Calculated properties

| Formula | Space group | System | Method | Remark | Result |
|---|---|---|---|---|---|
| amorphous Al2O3 with 7.2 OH per nm² | - | reaction OH* + iPrOH → OiPr* + H2O (iPrOH = isopropanol), 1.11 nm² cell | HSE06-D3(BJ)//r²SCAN+rVV10 | not checked against measurements; one patch of a glass that a learned potential made; the slab has a lower form | final-state energy with products adsorbed, relative to reactants at infinite separation -0.74 eV; ΔE$_{r}$ for non-interacting reactants going to non-interacting products -0.15 eV; product desorption energy 0.59 eV |
| Si-N bond scission by aqueous H$_{2}$SO$_{4}$ in Si(OH)$_{3}$-NH$_{2}$ (a model cluster for Si3N4) | - | associative route in 1 M pre-associated etchant with 3 extra explicit solvent waters | ωB97M-V/SMD//B3LYP-D4 | this method missed its lab check | electronic energy ΔE of the prereaction complex referenced to the free reactants -88.3 kJ/mol; electronic energy of the first transition state (Si–O bond formation with hydrogen transfer) with respect to the isolated reactants -92.9 kJ/mol; ΔE$_{el}$(separated reactants → intermediate adduct) -119.7 kJ/mol; relative electronic energy of TS2 (Si–N scission with 2 H transfers, separated reactants = 0) -69.6 kJ/mol; product complex (PC) electronic energy relative to infinitely separated reactants -150.2 kJ/mol |
| orthorhombic titanium disilicide | Fddd, no. 70 | Ge interstitial migration, axes labelled in order of increasing length, a to c | optB86b-vdW on r²SCAN geometries | not checked against measurements | diffusion barrier along [100] 0.65 eV; activation energy for migration in three dimensions 0.89 eV; solution energy at the highest saddle point, relative to bulk Ge 3.22 eV |
| CF$_{2}$O on the (211) surface of iridium | - | - | detailed balance with unit sticking on r²SCAN+rVV10//rev-vdW-DF2 | the same calculation in rev-vdW-DF2 missed its lab check on binding energies | log10 k$_{des}$ (s⁻¹) at 200 °C 3.2; log10 k$_{des}$ (s⁻¹) at 300 °C 5.5; log10 k$_{des}$ (s⁻¹) at 400 °C 7.2 |
| HCOOH* → HCO* + OH* on Mo(110) precovered with 10.7 O atoms/nm² | - | 1.12 nm² surface supercell | rev-vdW-DF2 | this method missed its lab check on clean surfaces' barriers; the layer has a lower arrangement that the search missed; the barrier may be far too high, as the path may not begin at the reactant's lowest pose; counts from the reactant's rearranged layer; the top may be too high, as its layer is in a higher form than the reactant's; any barrier to entering the layer is left out | E$_{TS}$ relative to the gas-phase reactant -0.30 eV |
| wurtzite GaN with Sc on 16.7% of the cation sites | - | (0001) film at -1% biaxial strain, one quasi-random Ga40Sc8N48 cell, uniform polarization reversal through the layered hexagonal structure | r²SCAN+rVV10 | not checked against measurements | switching barrier E$_{b}$ 506.9 meV per formula unit; energy of the switched state referenced to the as-built state, dopants staying on the same sites 0.5 meV per formula unit |
| amorphous In-Ga oxide (In:Ga = 1:2) | - | Ga atom (bonded to 5 O; 3.94 Å from the defect) at an O vacancy holding one H (charge +1; as H on metal; the missing O was bonded to 2 In and 1 Ga; nearest metals Ga at 1.9 Å, In at 2.2 Å, In at 2.4 Å, Ga at 3.0 Å and Ga at 3.4 Å) | DFT-r2SCAN | such values missed their lab check; a learned potential made the glass; the sign means little, as η is near 1 | ⁷¹Ga NMR quadrupolar coupling parameter C_Q -17.7 MHz; EFG asymmetry parameter η 0.94 |
| a 5-layer stack of WS2 in AbA CaC BcB CaC AbA stacking | - | sites lettered from the bottom, anions in capitals | r²SCAN+rVV10 | not checked against measurements | difference in mean electrostatic potential at the atomic sites (layer 2 minus layer 1, counted from the bottom) 60.7 mV; interlayer electron transfer from layer 1 up to layer 2 -1.70 ×10¹² cm⁻²; difference in mean electrostatic potential at the atomic sites (layer 3 minus layer 2, counted from the bottom) 55.0 mV; interlayer electron transfer from layer 2 up to layer 3 -1.71 ×10¹² cm⁻²; difference in mean electrostatic potential at the atomic sites (layer 4 minus layer 3, counted from the bottom) -55.0 mV; interlayer electron transfer from layer 3 up to layer 4 1.71 ×10¹² cm⁻² |
| anatase (titanium(IV) oxide) | - | ($\mathrm{F_{O}}$ + $\mathrm{N_{O}}$) complex, net charge 0 e | DFT-r2SCAN | - | Bader effective charge of an individual Ti atom at a distance of 3.1 Å from the defect center 2.26 e; Bader effective charge of an individual Ti atom at a distance of 3.2 Å from the defect center 2.32 e; Bader effective charge of an individual O atom at a distance of 3.3 Å from the defect center -1.16 e; Bader effective charge of an individual O atom at a distance of 3.4 Å from the defect center -1.15 e; mean QTAIM charge q(O) of 2 atoms 3.7 Å from the centre of the defect -1.17 e; mean QTAIM charge q(O) of 2 atoms 3.9 Å from the centre of the defect -1.16 e |
| (001)-oriented ferroelectric BaTiO$_{3}$ film (P4mm) sandwiched between short-circuited cobalt-terminated CoAl(001) electrodes | - | 16 cation planes thick, ending in TiO2 below and BaO above, CsCl-type CoAl strained to fit the film, abrupt single-domain model, polarized away from the top interface | PBEsol on r²SCAN+rVV10 geometries | the same calculation in HSE06 missed its lab check; sensitive to spin; carriers spilled into the film in r2SCAN+rVV10, so barriers and fields reflect a pinned band edge, not the interface | conduction-band offset from the electrode Fermi level (P away from the interface) 0.38 eV; n-type Schottky barrier with polarisation pointing towards the interface -0.16 eV; depth of the valence-band maximum below the electrode Fermi level (P away from the interface) 1.43 eV; hole barrier height for polarization directed toward the interface 1.97 eV |
| CH$_{3}$CHNHCH$_{3}$* on the Ni-terminated δ-Ni$_{2}$Si(100) surface (axes b < a < c) | - | - | rev-vdW-DF2 | - | net Bader charge of the adsorbate -0.44 e; ΔΦ (after minus before adsorption) at one adsorbate per 1.05 nm² -0.93 eV; harmonic ν$_{max}$ of the adsorbate 3344 cm-1 |
| wurtzite AlN | P63mc | interstitial Mn, in the lowest form on its migration path | DFT-r2SCAN | the supercell may bias an open shell's anisotropy; not checked against measurements | lowest principal elastic dipole moment at charge +2 and E$_{F}$ = E$_{v}$ (positive sign: defect expands the lattice) 10.2 eV; intermediate principal value of the elastic dipole tensor (positive = expansive) for charge state +2, Fermi level at the VBM 12.2 eV; highest principal component of the elastic dipole tensor, P$_{max}$ (charge state +2, Fermi level at the valence band maximum, positive for expansion of the host) 30.3 eV |
| breakdown of SiClCH3 already adsorbed on Ni/Si-terminated NiSi(111) into CH3* and SiCl* | - | - | harmonic transition-state theory on r²SCAN+rVV10//rev-vdW-DF2 | the same calculation in rev-vdW-DF2 missed its lab check on barriers | 200 °C forward rate constant, log10(k/s⁻¹) 2.4; 300 °C forward rate constant, log10(k/s⁻¹) 4.1; 400 °C forward rate constant, log10(k/s⁻¹) 5.3; base-10 logarithm of the per-site reverse rate constant in s⁻¹ at 300 °C and unit coverages -4.5 |
| single Ti atom on freestanding 1H-TaS$_{2}$ monolayer with one S vacancy in the top S layer | - | transition state for permeation through the layer | rev-vdW-DF2 | - | energy required to deform the sheet 4.48 eV |
| O-deficient site (V_O) with added S close to the a-HfO$_{2}$/a-InGa$_{3}$Zn$_{2}$O$_{8}$ interface | - | 0.2 Å from interface 1 on the amorphous HfO$_{2}$ side | DFT-HSE06 | one site in one model | net spin polarization N↑ − N↓ in charge state +1 1 Bohr magnetons; shortest bond length of the S atom, to Zn, charge state +1 2.36 angstrom; IAO charge of the S atom, charge state +1 -0.35 e; largest atomic Hirshfeld spin population, on S, charge state +1 0.57 Bohr magnetons |
| dissociative (e,2e) ionization of gas-phase GeF(OH) to OH⁺ and neutral GeF | - | - | ωB97M-V//ωB97X-D3(BJ) | not checked against measurements | 0 K thermochemical limit for the reaction 17.58 eV |